Computed values

hexagonal Tm2Co12P7 (P-6, No. 174)
functional: DFT-r2SCAN
⟨q_Bader⟩(Tm): 1.66 e
⟨q_Bader⟩(Co): 0.12 e
⟨q_Bader⟩(P): -0.67 e

tetragonal Ta2MoIr (P4/mmm, No. 123)
functional: DFT-r2SCAN
⟨q_Bader⟩(Ta): 1.12 e
⟨q_Bader⟩(Mo): -0.37 e
⟨q_Bader⟩(Ir): -1.87 e

orthorhombic La3Co4 (Immm, No. 71)
functional: DFT-r2SCAN
⟨q_Bader⟩(La): 1.20 e
⟨q_Bader⟩(Co): -0.90 e

triclinic C14H12CoN8 (P-1, No. 2)
functional: r2SCAN+rVV10
⟨q_Bader⟩(Co): 1.29 e
⟨q_Bader⟩(C): 0.14 e
⟨q_Bader⟩(N): -0.51 e
⟨q_Bader⟩(H): 0.07 e